Simulation summary

formula	system	theory	remark	result
AlEt2Cl adsorbed on bare Cu(111)	coverage 1.14 per nm², intact	r²SCAN+rVV10	-	adsorbate net charge from Bader analysis 0.04 e; adsorbate-induced work function change -0.27 eV
the aqueous equilibrium [ZnCl(H2O)5]⁺ ⇌ [ZnCl(OH)(H2O)2] + 2 H2O + H⁺	-	PBE0-D3(BJ)/SMD//B3LYP-D4 with 12 explicit outer waters	the same calculation in ωB97M-V/SMD missed its lab check; the method's mean absolute error on like measurements is 2.2 log units	acidity constant pK_a at 25 °C 2.4
Si substitutional at the Sn site of freestanding single-layer 1T-SnSe2	-	r²SCAN+rVV10	a lower bound, as the guest's own compounds aren't counted; not checked against measurements	E^f(q = 0) at the Sn-rich limit, Si chemical potential set by bulk Si in the diamond structure 0.44 eV; E^f(q = 0) at the Se-rich limit, Si chemical potential set by bulk Si in the diamond structure -0.67 eV
[Bi(C2O4)(H2O)6]⁺(aq)	square antiprismatic, singlet, ligand bound by 2 carboxyl O; ligand, in any protonation state: oxalate	B3LYP-D4/C-PCM with no outer waters	-	r(O–H) for the most positive H 0.972 Å; zero-point vibrational energy (ZPVE) 442.3 kJ mol⁻¹; Bi coordination number 8
substitutional Ti on the Se site in freestanding 2H-WSe2 monolayer	-	HSE06 hybrid DFT	a charge is only barely stable; such values missed their lab check	trap level Et − Ev (0/-1) 2.01 eV; trap depth Ec − Et (0/-1) 0.06 eV; defect level ε(0/-1) with respect to the vacuum level -3.46 eV
rutile TiO2/SiO2 (001) superlattice	C2/m, 5:1 cation planes per period, zero-stress geometry, ideal rutile frame with a ≤ b, monodomain, fixed strain, 0 K	r²SCAN+rVV10 with PBEsol's Born charges and ε∞	this method missed its lab check; undoped rutile TiO2 comes out much too soft	relative permittivity perpendicular to the layers, evaluated between ±1 MV/cm 108; ΔP⊥ at an out-of-plane field of 1 MV/cm 9.47 μC cm⁻²; stored energy density U at 1 MV/cm along the stacking direction 4.63 J/cm³
interstitial F at the Σ11 (113)[1-10] symmetric tilt grain boundary in L12 Al3Sc	one segregated atom for every 1.11 nm² of boundary	RPBE	not checked against measurements	segregation energy of the most favorable segregation site, with respect to an interstitial site in bulk Al3Sc (negative for binding) -1.18 eV
wurtzite GaN with 8.33% Li and 8.33% Ta on the cation sublattice	zero stress, one Ga40Li4Ta4N48 special quasirandom structure (SQS)	HSE06 hybrid DFT	this method missed its lab check	computed energy gap (counting any defect levels) 2.25 eV
amorphous InGaZnO4 (cooled at 270 K/ps)	O atom (bonded to 2 Ga and 1 Zn; 2.41 Å from the defect) at interstitial H (charge +1; as a hydroxyl; nearest metals Ga at 2.6 Å, Zn at 2.7 Å, In at 2.7 Å, In at 3.0 Å and In at 3.0 Å)	HSE06 on r²SCAN geometries	such values missed their lab check; a learned potential made the glass; includes a lasting rearrangement of the glass	oxygen-17 quadrupolar coupling C_Q 5.18 MHz
Hf(NMe2)4 adsorbed on aminated monoclinic HfO2(001), with 3.8 bridging NH2 and 3.8 bridging OH per nm²	molecular adsorption, coverage 0.95 nm⁻²	RPA@PBEsol//r²SCAN+rVV10	not checked against measurements; the surface is metastable, as it has a lower form; at best metastable, as a reacted form is lower in r2SCAN+rVV10	adsorption energy (negative if bound) -1.16 eV
substitutional N at the O site in amorphous Ga2O3	charge +1, as N bonded to an O, with O bonded to Ga at 1.88 Å, and N bonded to Ga at 1.88 Å, Ga at 1.96 Å, Ga at 1.97 Å	r2SCAN meta-GGA	a learned potential made the glass	O–N distance 1.494 Å; highest harmonic vibrational frequency of the defect atoms (host fixed) 855 cm^-1; Bader partial charge on that oxygen -0.88 e; Bader partial charge on that nitrogen -0.92 e
Mg at the fcc Al Σ5 (310)[001] symmetric tilt GB	one segregated atom for every 1.01 nm² of boundary	r2SCAN meta-GGA	not checked against measurements	surface segregation energy from a substitutional site in bulk Al, solute at its most stable site on either fracture surface (negative if bound) -0.39 eV